Computed values

## In3Ga2P5 (space group No. 44), neutral Ga antisite on the P site (site 1 of 3), 30-atom simulation cell, with respect to the elemental phases
r2SCAN+D3(BJ)-ATM results
remark: doubtful: it includes the strain energy of another functional's geometry
formation energy: 2.58 eV

## KHSe (space group No. 9)
PBEsol results
lattice constant a: 6.913 Å
lattice constant b: 6.789 Å
lattice constant c: 8.755 Å
density: 1.935 g/cm³
mean distance to the nearest neighbour: 2.081 Å
mean distance from Se to its nearest neighbour: 1.486 Å

## Sc12TiIn3 (space group No. 123)
HSE06 results
density of states within about 0.4 eV of the Fermi level: 1.056 states/eV per atom

## TiAl3-type Pd3In, Cd at the In position, 1 out of 8
r2SCAN results
substitution energy: 0.76 eV

## VNi7 (space group No. 187)
r2SCAN results
density of states within about 0.4 eV of the Fermi level: 1.542 states/eV per atom

## W2Al (space group No. 164)
PBEsol results
calculated band gap: 0.00 eV

## CaIr4Zn8 (space group No. 139)
PET-OMat-S (machine-learned potential) results
bulk modulus: 120 GPa

## VCoPtPd(100) (space group No. 119), t_film = 5.6 Å
PBEsol results
remark: doubtful
work function: 4.75 eV

## Sn2Pt2SSe7 (space group No. 8)
rVV10 results
calculated band gap: 0.00 eV

## VGa2Al8 (space group P-1), (001) surface, 13.9 Å film
LDA results
work function: 4.43 eV

## AgTeI (space group C2/m), (010) surface, 4.2 Å film
PBEsol results
electron affinity: 4.93 eV

## MnHgSe2(11-20) (space group No. 166), t_film = 10.0 Å
PBEsol+DMFT results
largest lasting moment of a d shell in the paramagnet: 3.596 μB
largest instantaneous moment of a d shell: 3.768 μB

## YNi2Cu4, (101) slab, slab thickness of about 8 Å, indexed in the ordered cell, Cu atoms nearest the surface replaced with Pd
PBEsol results
mean distance to the nearest neighbour: 2.431 Å
height between the outermost atoms: 6.232 Å
distance from a replaced site to the nearest atom of the rest of the film: 2.484 Å

## In2PSb (space group No. 46)
r2SCAN results
formation energy: -0.25 eV/atom

## V7Co (space group No. 139)
PBEsol results
lowest optical phonon at the zone centre (negative if imaginary): 162.8 cm⁻¹

## TaPd (space group P4/nmm), W substituting for Pd, 6.25% W
v2-sregTM results
density of states within about 0.4 eV of the Fermi level: 0.596 states/eV per atom

## HfIr2In(100) (space group No. 139), t_film = 6.4 Å
MS-PBEl results
remark: doubtful: it includes the strain energy of another functional's geometry
surface energy: 2.13 J/m2

## RbBrF6(11-20) (space group No. 166), t_film = 3.9 Å
HSE06 results
calculated smallest direct gap: 5.206 eV

## Sc6Te2Se(010) (space group No. 12), t_film = 5.7 Å
HSE06 results
remark: doubtful: it includes the strain energy of another functional's geometry
surface energy: 1.11 J/m2

## Ba3Mg4Au4 (space group No. 71)
PBEsol results
formation energy: -0.57 eV/atom

## La5Ga2Sn (space group I4/mcm), neutral Ga-on-La antisite (14-fold site), 32-atom cell
PBEsol results
density of states within about 0.4 eV of the Fermi level: 1.134 states/eV per atom

## CaLaSi2(001) (space group No. 63), t_film = 13.1 Å
BLYP results
density of states within about 0.2 eV of the Fermi level: 0.481 states/eV per atom

## ordered inverse spinel Zn2TiO4
LDA results
calculated widest gap near the Fermi level: 2.296 eV
calculated gap between filled and empty levels: 2.296 eV
experiment: Zn2TiO4 (cubic inverse spinel, Fd-3m): optical gap 3.44 eV (direct Tauc plot, phase assigned within multiphase powder, diffuse reflectance Tauc plot)

## Y7TaIr6Au2 (space group No. 44), distant pair
HISS results
remark: doubtful: it includes the strain energy of another functional's geometry
interaction energy of the pair (negative for attraction): -0.474 eV